Computed values

At the HSE06 level, a Si dangling bond (backed by three O) near the interface of SiO2 on Si0.75Ge0.25(001) strained to Si (3.6 Å into the amorphous SiO2 from interface 2) (remark: one site in one model; shallow levels aren't counted) shows a stable charge from the valence band maximum to the conduction band minimum of Si0.75Ge0.25 of 0.00 e.
At the r2SCAN level, a Si dangling bond (backed by two Ge and one O) with Al in place of the Si near the interface of HfO2/SiO2 on Si0.75Ge0.25(001) strained to Si (0.4 Å into the Si0.75Ge0.25 from interface 4, the lower (001) face of Si0.75Ge0.25 against SiO2) (remark: one site in one model; shallow levels aren't counted) shows a stable charge from the valence band maximum to the conduction band minimum of Si0.75Ge0.25 of 0.00 e.